Calculated properties

Crystal, Space group, Method, Remark, Formation enthalpy [eV per atom]
Hf2VB6, P6/mmm, PET-MAD-S 1.6 (machine-learned potential), -, -0.96
Cr4 Mo1 Zn1, "F-43m, No. 216", PET-OMat-S (machine-learned potential), -, 0.12
Cl3 In2 Na1, "Immm, No. 71", GAM, -, -1.18
C3 Nb1 Ta5, "P31m, No. 157", SCAN+rVV10, -, -0.63
La2 Sc1 Se9 Y3, "P3m1, No. 156", SevenNet-0+D3(BJ) (machine-learned potential), -, -1.84
C3 Ge4 Si6 Zr1, "Imm2, No. 44", r2SCAN, -, 0.20
SrRh2SiGe, I4mm, TM, -, -0.87
B1 K3 P2, "C2/c, No. 15", HSE06, -, -0.44
TiCoC2, P4/nmm, MACE-MPA-0 (machine-learned potential), -, -0.27
Pd5Sn, Pmmn, PBEsol, -, -0.38
Cl1 F6 Li1, "R-3, No. 148", HSE06, -, -0.97
Cu4 Ge1 Hf1 O8, "C2/m, No. 12", SevenNet-l3i5 (machine-learned potential), -, -1.32
Co1 Ga4 Pd3 Sr2, "P-4m2, No. 115", MS-PBEl, doubtful: it includes the strain energy of another functional's geometry, -0.59
Ni1 Pb1 Pr1 Rh1 Sb1, "P4/nmm, No. 129", PET-OMat-S (machine-learned potential), -, -0.56
Mo1 Pd3 Si5, "P3m1, No. 156", r2SCAN, -, -0.07
Ag1 Ru1 W2, "P4/mmm, No. 123", LDA, -, 0.40